DFT results

DFT (r2SCAN) predicts that interstitial Pt (Pt(i)) in cubic In2O3 has a Bader charge of the Pt atom (defect charge +4) of 1.36 e, a Bader charge of the Pt atom (defect charge +3) of 1.01 e and a Bader charge of the Pt atom (defect charge +2) of 0.69 e. DFT (r2SCAN) gives interstitial Pt (Pt(i)) in alpha-GaN a Bader charge of the Pt atom (defect charge +4) of 0.80 e, a Bader charge of the Pt atom (defect charge +2) of 0.18 e, a Bader charge of the Pt atom (defect charge +1) of -0.12 e and a Bader charge of the Pt atom (defect charge 0) of -0.33 e. DFT (r2SCAN) gives interstitial Pt in wurtzite ZnO [P63mc] a Bader charge of the Pt atom (defect charge +4) of 1.48 e and a Bader charge of the Pt atom (defect charge +2) of 0.70 e. DFT (r2SCAN) gives Ga-site Pt (Pt(Ga)) in corundum-type Ga2O3 a Bader charge of the Pt atom (defect charge +2) of 1.80 e and a Bader charge of the Pt atom (defect charge +1) of 1.62 e. DFT (r2SCAN) predicts that Si-site Pt (Pt(Si)) in N2OSi2 [Cmc2_1] (remark: this charge state isn't settled) has a Bader charge of the Pt atom (defect charge -2) of 0.59 e. r2SCAN+rVV10 gives Cd-site Pt (Pt(Cd)) in zinc-blende CdTe [F-43m] (remark: this charge state isn't settled) a Bader charge of the Pt atom (defect charge +2) of -0.32 e and a Bader charge of the Pt atom (defect charge +1) of -0.33 e. DFT (r2SCAN) gives interstitial Pt (Pt(i)) in GaInO4Zn [R3m] a Bader charge of the Pt atom (defect charge +4) of 1.40 e and a Bader charge of the Pt atom (defect charge +2) of 0.73 e. DFT (r2SCAN) gives Al-site Pt (Pt(Al)) in Al7GaN8 [Cm] (an ordered alloy, on the 2a site with 4 N neighbours at a mean 1.90 Å) a Bader charge of the Pt atom (defect charge +3) of 1.19 e, a Bader charge of the Pt atom (defect charge +2) of 1.03 e, a Bader charge of the Pt atom (defect charge +1) of 0.85 e, a Bader charge of the Pt atom (defect charge 0) of 0.64 e, a Bader charge of the Pt atom (defect charge -1) of 0.30 e and a Bader charge of the Pt atom (defect charge -2) of -0.12 e.